Simulation summary

We ran r2SCAN on an O atom (bonded to 2 Ga and 1 Zn at 1.83 to 1.97 Å) in amorphous InGaZnO4 quenched at 270 K/ps (undefected host, quenched structure no. 4) (remark: such values missed their lab check; a learned potential made the glass) and found that its ¹⁷O quadrupole coupling constant (C_Q) is 5.98 MHz and its electric-field-gradient (EFG) asymmetry η is 0.54.